First-principles data

Within ωB97M-V/SMD//B3LYP-D4, the second transition state in the aqueous cleavage of the In-O bond of In(OH)2(H2O)-OIn(OH)2(H2O) (a cluster model of In2O3) by HCl (3 further explicit waters, etchant at 1 mol/L, its parts already together, a path on which the metal first binds the new group; at this point: In-O breaks and H transfer) is found to have a In-O Wiberg bond order (bond to the leaving group) of 0.09, an intrinsic atomic orbital charge on the central In of 1.45 e and an intrinsic atomic orbital charge on the leaving O of -0.92 e.

Within ωB97M-V/SMD//B3LYP-D4, the third transition state in the aqueous cleavage of the In-O bond of InF2(H2O)-OIn(OH)2(H2O) (a cluster model of In2O3) by HF2⁻ (3 further explicit waters, etchant at 1 mol/L, a path on which the metal first binds the new group; at this point: In-O breaks) is found to have a In-O Wiberg bond order (bond to the leaving group) of 0.06, an intrinsic atomic orbital charge on the central In of 1.67 e and an intrinsic atomic orbital charge on the leaving O of -0.93 e.

Within ωB97M-V/SMD//B3LYP-D4, the first transition state in the aqueous cleavage of the In-O bond of [In(OH)3-OSi(OH)3]⁻ (a cluster model of a silicate of In) by F⁻ (3 further explicit waters, etchant at 1 mol/L, a path on which the metal first binds the new group; at this point: In-F forms) (remark: continuum solvation is poor at so high a charge) is found to have a In-O Wiberg bond order (bond to the leaving group) of 0.49, an intrinsic atomic orbital charge on the central In of 1.56 e, an intrinsic atomic orbital charge on the leaving O of -1.08 e and a In-F Wiberg bond order (forming bond) of 0.12.

Within ωB97M-V/SMD//B3LYP-D4, the In2O3 model cluster In(OH)2(H2O)-OIn(OH)2(H2O) at the second transition state of its indium–oxygen bond scission by HF in aqueous medium (3 further explicit waters, etchant at 1 mol/L, a path on which the metal first binds the new group; at this point: In-O breaks) is found to have a In-O Wiberg bond order (bond to the leaving group) of 0.09, an intrinsic atomic orbital charge on the central In of 1.63 e and an intrinsic atomic orbital charge on the leaving O of -0.91 e.

the first transition state in the aqueous cleavage of the In-O bond of In(OH)2(H2O)-OSn(OH)3 (a cluster model of an oxide of In, Ga, Zn or Sn, such as IGZO or ITO) by H3PO4 (3 further explicit waters, etchant at 1 mol/L, a path on which the metal first binds the new group; at this point: In-O forms) was studied in ωB97M-V/SMD//B3LYP-D4, where its In-O Wiberg bond order (bond to the leaving group) equals 0.34, its intrinsic atomic orbital charge on the central In equals 1.64 e, its intrinsic atomic orbital charge on the leaving O equals -0.84 e and its In-O Wiberg bond order (forming bond) equals 0.08.

the second transition state in the aqueous cleavage of the In-O bond of [In(OH)3-OSi(OH)3]⁻ (a cluster model of a silicate of In) by HCl (3 further explicit waters, etchant at 1 mol/L, its parts already together, a path on which the metal first binds the new group; at this point: 2 H transfers) was studied in ωB97M-V/SMD//B3LYP-D4, where its In-O Wiberg bond order (bond to the leaving group) equals 0.35, its intrinsic atomic orbital charge on the central In equals 1.45 e and its intrinsic atomic orbital charge on the leaving O equals -1.05 e.

the first intermediate in the aqueous cleavage of the In-O bond of [In(OH)3-OSi(OH)3]⁻ (a cluster model of a silicate of In) by F⁻ (3 further explicit waters, etchant at 1 mol/L, a path on which the metal first binds the new group; at this point: with the bond whole and a new group other than water on the metal) was studied in ωB97M-V/SMD//B3LYP-D4 (remark: continuum solvation is poor at so high a charge), where its In-O Wiberg bond order (bond to the leaving group) equals 0.41, its intrinsic atomic orbital charge on the central In equals 1.55 e, its intrinsic atomic orbital charge on the leaving O equals -1.07 e and its In-F Wiberg bond order (new bond) equals 0.34.